Calculated properties

1. Zn3Al4 (P6/mmm): DFT-r2SCAN EFG tensor eigenvalue Vzz for Zn 3.17 ×10²¹ V/m², Zn-site field-gradient asymmetry parameter 0.55, absolute value of eQV_zz/h at the zinc nucleus 9.34 MHz, highest NQR transition frequency for Zn 2.66 MHz
2. K2Ti4O9 (C2/m): r2SCAN shifted to the HSE06 gap optical absorption edge at 1 μm⁻¹ (direct transitions only) 4.88 eV, calculated absorption onset relative to the band gap 0.07 eV, optical absorption edge at 10 μm⁻¹ (direct transitions only) 5.20 eV, direct contribution to the absorption coefficient at 589 nm 0.00 per μm, ideal solar conversion efficiency of a 0.5 micron thick PV cell without phonon-assisted absorption 0.0 %
3. Y3Ni4Sn4 (Immm): DFT-r2SCAN Fermi-level density of states g(EF) in the presence of SOC 0.66 per eV per atom
4. Fe₂Rh₃Si (No. 65): DFT-r2SCAN average Bader volume of Fe 10.4 Å^3, average Bader volume of Rh 16.0 Å^3, average Bader volume of Si 9.7 Å^3